First-principles data

Task: estimate the r2SCAN molecular dynamics result for one impact of a neutral 50 eV Kr atom on fluorinated monoclinic HfO₂(1̄11) surface with 18.3 F atoms per nm² (incidence along the surface normal, impact parameter 1.14 Å with respect to F at height 1.0 Å and 1.30 Å with respect to Hf at depth 0.5 Å, surface temperature 0 K, depth counted downward from the top host atom) (remark: one trajectory, not a mean).
Answer: increase in potential energy at t = 1.2 fs -0.02 eV, increase in potential energy at t = 7.3 fs 0.11 eV, increase in potential energy at t = 13.4 fs 1.36 eV, increase in potential energy at t = 19.6 fs 5.78 eV, increase in potential energy at t = 26.4 fs 7.88 eV and increase in potential energy at t = 34.1 fs 18.17 eV